With DFT-r2SCAN, we obtain for C6 Hf4 Nb3 (R-3m) (on the lattice of Al4Nb3C6) a density of states within about 0.4 eV of the Fermi level of 0.407 states/eV per atom.
With BEEF-vdW, we obtain for CoCu7 (P2/m) a net moment of 0.16 μB/atom.